Calculated properties

CdSbTe2Cl (space group C2/m, no. 12) by r2SCAN+SOC (remark: doubtful: it includes the strain energy of another functional's geometry) → ΔHf -0.51 eV per atom
ordered HgSe0.75S0.25 (space group Pm, no. 6) by PET-OMat-S+D3(BJ) (machine-learned potential) → ΔHf -0.14 eV per atom
Y3Au4Ga2 (space group C2/m, no. 12) by optB88-vdW (remark: doubtful: it includes the strain energy of another functional's geometry) → ΔHf -0.88 eV per atom
VSe5 (space group Cmcm, no. 63), two-dimensional structure, 1L by HSE06+D3(BJ) (remark: doubtful: it includes the strain energy of another functional's geometry) → ΔHf -0.31 eV per atom
Rb3LuSc2Po6 (space group C2/m, no. 12) by hybrid DFT (HSE06) → ΔHf -1.23 eV per atom
CdHg3Sn2Si2P8 (space group C2) by DFT (r2SCAN) → ΔHf -0.05 eV per atom
VNi (space group P4/mmm, no. 123) by DFT (r2SCAN) → ΔHf -0.19 eV per atom
ordered Cd0.75Zn0.25S0.75Te0.25 (space group R3m, no. 160) by DFT (r2SCAN) (remark: doubtful: it includes the strain energy of another functional's geometry) → ΔHf -0.72 eV per atom